{"compound": "clean NiO(100)", "system": "reaction Ni* + HfCl4(g) → [1 Hf in Ni's place, with 2 Cl adsorbed]* + NiCl2(g) at a top Ni atom (originally bonded to 5 O), cell area 1.38 nm²", "method": "r²SCAN+rVV10", "remark": "not checked against measurements", "reaction energy of the conversion [eV]": -1.46}
{"compound": "(111)-oriented bixbyite In2O3 with a clean surface", "system": "reaction In* + 2 Zn(CH3)2(g) → [2 Zn in In's place, with 1 CH3 adsorbed]* + In(CH3)3(g) at a top In atom (originally bonded to 5 O), cell area 1.78 nm²", "method": "rev-vdW-DF2//r²SCAN+rVV10", "remark": "not checked against measurements; a state may be metastable", "reaction energy of the conversion [eV]": -0.25}